First-principles data

crystal & case & functional & remark & average bond length for the stretching mode [angstrom] \\
\hline
bare α-quartz SiO2(0001), closed by siloxane bridges & band of the antisymmetric N-C stretch of CH3 bonded to N (mixed with the rock of CH3 bonded to N; one mode per cell) at the reacting site after the step SiMe3(NMe2) → SiMe3* + NMe2*, 1.4 nm² cell & rev-vdW-DF2 & the product may have lower forms & 1.460 \\